First-principles data

| Crystal | Space group | Method | Remark | Energy of mixing from In2AlPAs2 and Ga2AlPAs2 in the Cm structure [meV/atom] |
|---|---|---|---|---|
| InGaAlPAs2 | Cc | DFT-PBE | doubtful: it includes the strain energy of another functional's geometry | 4.522 |
| In3GaAl2P2As4 | P1 | DFT-PBE | doubtful: it includes the strain energy of another functional's geometry | 5.620 |